When Sc4GeSe3 in I4/mmm is calculated with r2SCAN, the free-carrier plasma energy without interband screening is 4.20 eV, the minimum principal-axis bare plasma energy ħω_p,min is 3.50 eV, the position of the lowest plasmon resonance is 18.26 eV, the solar absorptivity of the opaque material is 57 %, the fraction of daylight transmitted by a 10-nm-thick film is 44 % and the spectral width of the hyperbolic regime is 0.00 eV.